Computed values

Task: estimate the DFT-PBEsol result for Cs2FeSe2 [Ibam, No. 72].
Answer: magnetic moment per atom 0.80 μ_B/atom

Task: estimate the HLE17 result for BNH5F [Cmc2_1, No. 36].
Answer: calculated E_gap 7.99 eV

Task: estimate the DFT-HSE06 result for MnRu5Co6 [Cmmm].
Answer: calculated E_gap 0.00 eV

Task: estimate the PBEsol+DMFT result for VS [I4_1md, No. 109] (same cell size and shape as NbS).
Answer: maximum long-time d-shell magnetic moment in the paramagnetic phase 1.030 Bohr magnetons, maximum instantaneous local moment of a d shell 2.196 Bohr magnetons and quasi-particle mass in units of the bare band mass 2.100

Q: What does DFT-r2SCAN give for Cd3S2Se [P6_3mc, No. 186]?
A: The atomic volume is 26.6 Å³ per atom.

Q: What does TASK give for BaRhO6I [P312, No. 149] (pressure: 5 GPa)?
A: The me* is 1.37 mₑ.

Q: What does DFT-PBEsol give for HgZnO2 [I41/amd]?
A: The formation energy from the elements is -0.74 eV/atom.

Task: estimate the PET-OMat-S (machine-learned potential) result for Cr3Pt2Pd5 [P4/mmm, No. 123].
Answer: atomic volume 14.2 Å³ per atom